Simulation summary

Crystal, Space group, System, Theory, Remark, Result, expt.
Hg₄STe₃, No. 156, -, Stillinger-Weber (force field), -, GH 15.89 GPa; E_Hill 42.88 GPa; stiffness matrix element C11 70.20 GPa; stiffness matrix element C12 38.48 GPa; stiffness matrix element C13 34.12 GPa; stiffness matrix element C33 73.28 GPa, -
intermetallic RuNiAgAl₂, No. 107, +1.5% biaxial strain in the (001) plane, r²SCAN, -, "strain-induced change in total energy 4.752 meV/atom; average in-plane normal stress (+ tensile, − compressive) 3.726 GPa", -
zinc-blende gallium mononitride, No. 216, +3% biaxial strain in the (110) plane, HSE, -, computed electronic band gap 2.46 eV, "unstrained GaN (zinc-blende, F-43m): band gap = 3.27 eV (approximate value)"
intermetallic PdRh₂, No. 164, -, rev-vdW-DF2, -, density of states within about 0.2 eV of the Fermi energy 1.675 states/eV per atom; average Fermi velocity 3.483 10⁵ m/s, -
intermetallic MoAg₂Cu, No. 139, on the lattice of MoRh2Cu, r²SCAN, -, density of states within about 0.2 eV of the Fermi energy 0.824 states/eV per atom; average Fermi velocity 2.589 10⁵ m/s, -
CaMgBiH (calcium magnesium bismuth hydride), No. 129, -, GGA-PBEsol, without LO-TO splitting, highest phonon wavenumber at q = 0 (without LO–TO splitting) 750 1/cm, -
B2 MnPd, -, +1% biaxial strain in the (110) plane, r2SCAN+rVV10, not the ground state, magnetization M 2.29 μB per atom, -
alpha-cristobalite silicon(IV) oxide, -, -, HSE, -, computed electronic band gap 7.40 eV, SiO2 (phase not stated): band gap = 9.0 eV (300 K)
As₂Ga₃InN₂, No. 156, -, DFT-LDA, -, cell volume per atom 17.3 A^3/atom, -
Cl₂O₂Sn₂Zn, No. 12, -, r2SCAN+rVV10, -, cell length a 11.71 Å; b 3.558 Å; c-axis length 7.838 Å; density 4.992 g/cc; average distance from each atom to its closest neighbor 2.202 Å; β (conventional cell) 124.3 deg, -
intermetallic V₄IrAu, No. 123, -, r²SCAN, -, cell volume per atom 14.1 A^3/atom, -
Sc₂InAlN₄ (scandium indium aluminum nitride), No. 160, "+2.25% biaxial strain in the (0001) plane, other dimensions held", GGA-PBEsol, -, "strain-induced change in total energy 16.95 meV/atom; average in-plane normal stress (+ tensile, − compressive) 10.96 GPa", -